When ZnBeSe2 in I-42d is calculated with r²SCAN+rVV10, the Wulff shape elongation is 1, the equilibrium crystal shape (ECS) flatness is 1.01, the dominant facet family's share of the equilibrium crystal shape (ECS) area is 67 %, the average surface energy of the equilibrium crystal shape is 0.62 J m⁻², the E_f of a 5 nm nanoparticle is -0.777 eV per atom and the Wulff crystal sphericity is 0.90.
When rhombohedral Ni9Mg2La in R-3m, No. 166 is calculated with DFT (r2SCAN), the Wulff shape elongation is 1.05, the equilibrium crystal shape (ECS) flatness is 1, the dominant facet family's share of the equilibrium crystal shape (ECS) area is 33 %, the average surface energy of the equilibrium crystal shape is 1.78 J m⁻², the E_f of a 5 nm nanoparticle is -0.010 eV per atom and the Wulff crystal sphericity is 0.98.
We ran r²SCAN+U+rVV10 on β-V2Mn2O7 and found that its Wulff shape elongation is 1.1, its equilibrium crystal shape (ECS) flatness is 1.13, its dominant facet family's share of the equilibrium crystal shape (ECS) area is 34 %, its average surface energy of the equilibrium crystal shape is 0.81 J m⁻², its E_f of a 5 nm nanoparticle is -2.224 eV per atom and its Wulff crystal sphericity is 0.92.
We ran DFT (r2SCAN) on tetragonal Rh2NdGe2 in I4/mmm, No. 139 and found that its Wulff shape elongation is 1, its equilibrium crystal shape (ECS) flatness is 1.36, its dominant facet family's share of the equilibrium crystal shape (ECS) area is 41.6 %, its average surface energy of the equilibrium crystal shape is 1.41 J m⁻², its E_f of a 5 nm nanoparticle is -0.765 eV per atom and its Wulff crystal sphericity is 0.94.